| formula | symmetry | system | theory | remark | result | experimental value |
|---|---|---|---|---|---|---|
| CaPd₄In₂ intermetallic | P4₂/mnm | (100) surface, 3.9 Å film | r2SCAN+rVV10 | - | surface energy 1.5 J/m² | - |
| Cu2HgI4 | P-42m | neutral H interstitial, 28-atom cell, from the pure elements | GAM | doubtful: it includes the strain energy of another functional's geometry | defect formation energy 1.5 eV | - |
| CdIn₂O₄ (cadmium indate) | I4₁/amd | substitutional C on the O site (C(O)), 1 in 16 | HSE06 | - | calculated widest gap near the Fermi level 1.097 eV; calculated gap between filled and empty levels 1.097 eV; net spin moment of the cell 2 μB; largest spin moment on one atom 0.730 μB | - |
| TaWSi | Ima2 | (010) surface, 12.0 Å film | r2SCAN+rVV10 | - | density of states within about 0.2 eV of the Fermi level 0.648 states/eV per atom | - |
| Co₄Cu intermetallic | I4/m | (101) surface, 8.9 Å film | r2SCAN+rVV10 | - | net moment 1.5 μB per atom | - |
| BaCaLa₂Rh intermetallic | P2/m | substitutional Sr on the Ca site (Sr(Ca)), 1 in 6 | PBEsol | - | substitution energy 0.2 eV | - |
| wurtz-kesterite Li₂ZnGeSe₄ | - | - | DD-r2SCANH | - | calculated widest gap near the Fermi level 3.409 eV; calculated gap between filled and empty levels 3.409 eV | band gap = 2.5 eV (monoclinic, approximate value) |
| Ti₃SiO₈ | Immm | - | rigid-ion Morse (force field) | doubtful: the cell and its end members may not have kept one structure | energy of mixing from TiO2 and SiO2 in the P42/mnm structure 38.47 meV/atom | - |
| palladium silver oxide (PdAgO₂) | P2/m | - | PBEsol | - | energy of formation -0.4 eV per atom | - |
| Ag₄Cu₃Al intermetallic | R3m | (112̄0) surface, 4.2 Å film | LDA | - | work function 4.5 eV | - |
| V₅Sn intermetallic | Cmmm | (100) surface, 4.3 Å film | v2-sregTM | - | work function 4.8 eV | - |
| zirconium tin sulfide (ZrSn₃S₈) | P3m1 | substitutional Pb on the Sn site (Pb(Sn)) (site 3 of 3), 16.7% Pb | HSE06+D3 | - | calculated widest gap near the Fermi level 1.380 eV; calculated gap between filled and empty levels 1.380 eV | - |
| CrP₂ (chromium diphosphide) | C2/m | (100) surface, 7.1 Å film | HSE03 | - | work function 4.7 eV | - |
| Bi₂S₃ (bismuth(III) sulfide) | P1̄ | substitutional Si on the Bi site (Si(Bi)) (site 2 of 3), 1 in 12 | r2SCAN | - | change in volume per atom 0.084 % | - |
| MgC2 | P42/mnm | Ba substituting for Mg, 1 in 8 | WC | - | calculated widest gap near the Fermi level 1.977 eV; calculated gap between filled and empty levels 1.977 eV | - |
| indium chromium sulfide (InCrS₃) | Cmc2₁ | nanosheet, 1 layer | LDA | - | ionization potential 6.2 eV | - |
| Pb₂Sn₄S₃Se₃ | P3m1 | neutral S-site vacancy (V(S)) (site 2 of 3), 36-atom cell | r2SCAN | - | calculated gap between filled and empty levels 0.000 eV | - |
| K2TaSnO6 | Fm-3m | Sb substituting for Sn, 1 in 4 | LDA | - | density of states within about 0.4 eV of the Fermi level 0.417 states/eV per atom | - |
| TiS (titanium(II) sulfide) | P6₃/mmc | substitutional N on the S site (N(S)), 1 in 18 | PBEsol | - | density of states within about 0.4 eV of the Fermi level 0.567 states/eV per atom | - |
| gold cobalt fluoride (AuCoF₆) | - | substitutional Ni on the Co site (Ni(Co)) in a sheet, 1 in 4 | HSEsol | - | electron affinity 6.9 eV | - |
| Rh₅Cu intermetallic | P4/mmm | (110) surface, 5.7 Å film | SevenNet-0 (machine-learned potential) | - | surface energy 1.8 J/m² | - |
| ordered Cs₀.₂₅Rb₀.₇₅Au(101̄0) surface | R3̄m | 8.3 Å film | PBEsol | - | surface energy 0.2 J/m² | - |
| SrPt₂ZnIn intermetallic | I4̄m2 | - | PBEsol | - | density of states within about 0.4 eV of the Fermi level 0.428 states/eV per atom | - |
| K2LiNiF6 | Fm-3m | Sr substituting for K, 1 in 6 | PBEsol | - | density of states within about 0.4 eV of the Fermi level 0.371 states/eV per atom; spin polarisation near the Fermi level 10.37 %; net spin moment of the cell 4.643 μB; largest spin moment on one atom 1.789 μB | - |
| scandium nickel iodide (Sc₇NiI₁₂) | R3̄ | neutral antisite I on the Sc sublattice (I(Sc)) (6-fold site), 40-atom cell, from the pure elements | PBEsol | - | defect formation energy 2.0 eV | - |
| ScSCl | Pmmn | nanosheet, 1 layer | evGW0@PBEsol | - | calculated band gap 4.7 eV | - |
| hafnium chromium nitride (Hf₂CrN₃) | I4/mmm | - | MS-B86bl | - | calculated band gap 0.0 eV | - |
| silver copper tin sulfide (Ag₂CuSnS₄) | I4̄ | neutral O interstitial (Oᵢ), 32-atom cell | HSE12 | - | density of states within about 0.4 eV of the Fermi level 0.391 states/eV per atom | - |
| BaCaZn intermetallic | P4/nmm | (101) surface, 11.1 Å film | HSE06 | doubtful | density of states within about 0.2 eV of the Fermi level 0.968 states/eV per atom | - |
| PtCo₃Al₄ intermetallic | Im3̄m | - | r2SCAN | - | energy of formation -0.7 eV per atom | - |
| ordered GaSe₀.₂₅S₀.₇₅ | C2/m | nanosheet, 2 layers | rVV10 | - | ionization potential 5.9 eV | - |
| Nb2AlC MAX phase | P63/mmc | Pb substituting for Nb, 1 in 16 | PBEsol | - | density of states within about 0.4 eV of the Fermi level 0.392 states/eV per atom | - |